DFT results

At the HISS level, a Ru interstitial defect (Ru_i) in monoclinic hafnium dioxide (space group P21/c) (net spin 2 μB at charge +2 and 1 μB at charge +1) (remark: the spin is unsure; such values missed their lab check) shows a vertical emission energy for radiative electron capture at charge state +2 of 2.32 eV and an E_opt (vertical), electron photoionization to the conduction band from charge +1 of 4.18 eV.